Calculated properties

Formula  Case  Theory  Remark  Bader charge of Zr (ground state) [e]  Bader charge of Zr (with the core hole, counting its charge) [e]  Range of the initial-state Zr 3d5/2 shifts over the like atoms (highest less lowest) [eV]
bare m-ZrO<sub>2</sub>(-111) surface  surface Zr atom (bonded to 6 O, and to Cl of the adsorbate; 0.8 Å below the adsorbate-free surface's top heavy atom; one of 2 alike) beside reacted SiMe3Cl (split into C3H9Si (on O) and Cl (on Zr)), areal coverage of 0.75 per square nanometer  r2SCAN on r2SCAN+rVV10 geometries  other products may be lower  2.64  2.68  0.14